First-principles data

r2SCAN run on As1 In5 Sb4 (R3m) finished: formation energy per atom = -0.26 eV per atom
PBEsol run on Al1 Pt1 Y1 (P-62m) finished: formation energy per atom = -1.13 eV per atom
rVV10 run on Cd1 Sn1 (Pm-3m) (remark: doubtful: it includes the strain energy of another functional's geometry) finished: formation energy per atom = 0.10 eV per atom
r2SCAN run on Au1 Cu1 In2 S4 (I-4) finished: formation energy per atom = -0.53 eV per atom
HSE06 run on CaY3Pt4Cd2 (C2) finished: formation energy per atom = -1.06 eV per atom
MS-PBEl run on Al1 Ti2 W1 (P4/mmm) finished: formation energy per atom = -0.28 eV per atom
r2SCAN run on Li2 Mg1 S4 Sn1 (P2/m) finished: formation energy per atom = -1.21 eV per atom
r2SCAN run on Be1 S2 Se1 Zn2 (P3m1) finished: formation energy per atom = -0.94 eV per atom
r²SCAN-L run on Al2 As1 Ga2 P1 Sb2 (C2) finished: formation energy per atom = -0.38 eV per atom
SCAN run on Pb2 S1 Se1 Sn2 Te2 (P2/m) finished: formation energy per atom = -0.38 eV per atom
PET-OMat-S (machine-learned potential) run on Ga1 Ru1 Y1 (P-62m) finished: formation energy per atom = -0.49 eV per atom
r2SCAN run on C1 Cu1 N1 Se1 (R3m) finished: formation energy per atom = 0.21 eV per atom